Computed values

| Formula | System | Theory | Remark | Result |
|---|---|---|---|---|
| a-SiO₂ terminated by OH at an areal density of 4.1 nm⁻² | band of the Si-O stretch of OH bonded to Si (mixed with the motion of the slab's own bonds; Si-O stretch of O bonded to Mo and Si; the lower in wavenumber of 2 such; 5 modes per cell) at the reacting site after the step O-H* + O-MoCl4* → (O)2MoCl3* + HCl (earlier: MoCl5 binds at O-H and loses Cl as HCl), in-plane cell area of 1.5 nm² | r2SCAN+rVV10 | one small patch, and a learned potential made the glass; the product may have lower forms | mean length of the bonds involved in the stretch 1.610 Å; Cartesian interatomic force constant along the bond 29.5 eV/Å²; relative contribution of the named vibration to the band 53 % |
| (0001) face of beta-Si₃N₄ carrying 6.0 NH₂ sites and 6.0 NH sites per nm² | band of the antisymmetric N-H stretch of weakly hydrogen-bonded NH2 bonded to Si (5 modes per cell) at the reacting site before the step N-MoF5* + NH3 → N-MoF4(NH2)* + HF (earlier: MoF6 binds at N-H and loses F as HF; one surface proton had also moved), in-plane cell area of 1.5 nm² | PBEsol | - | mean length of the bonds involved in the stretch 1.021 Å |
| bare Si(100), with buckled dimers (p(2×2)) | band of the Hf-Cl stretch of Cl bonded to Hf (mixed with the motion of the slab's own bonds; the lower in wavenumber of 2 such; 2 modes per cell) at the reacting site before the step HfCl3* → HfCl2* + Cl* (earlier: HfCl4 dissociates at its bond to Cl), 1.2 nm² cell | r2SCAN+rVV10 | - | mean length of the bonds involved in the stretch 2.358 Å; Cartesian interatomic force constant along the bond 11.2 eV/Å² |
| hydroxylated monoclinic HfO₂(001) (bridging OH density 7.6 nm⁻²) | band of the O-H stretch of OH bonded to two Hf (one mode per cell) at the reacting site before the step O-H* + (O)2HfCl2* → (O)3HfCl* + HCl (earlier: HfCl4 binds at O-H and loses Cl as HCl, then the grafted group loses Cl as HCl to another O-H; one surface proton had also moved), in-plane cell area of 1.1 nm² | rev-vdW-DF2 | - | mean length of the bonds involved in the stretch 0.971 Å |